Computed values

formula & symmetry & functional & ΔE$_f$ [eV/atom] & expt. \\
\hline
orthorhombic NiCe & #63 & r2SCAN+rVV10 & -0.23 & formation enthalpy = -60.6 kJ/mol (298 K, high temperature calorimetry) \\
trigonal Bi$_4$Sb$_3$Te & #164 & r2SCAN+rVV10 & -0.06 & - \\